crystal & space group & theory & conduction-band density-of-states effective mass [m₀] & effective DOS N$_{c}$ (T = 300 K) [cm⁻³] & energy difference between the first and second conduction bands [eV] & hole effective mass m$_{h}$* [m₀] & hole density-of-states effective mass [m₀] & 300 K effective density of valence-band states N$_{V}$ [cm⁻³] \\
\hline
SrHoSi4N7 & P63mc & r²SCAN & 0.48 & 8.3e+18 & 0.15 & 1.9 & 5.1 & 2.9e+20 \\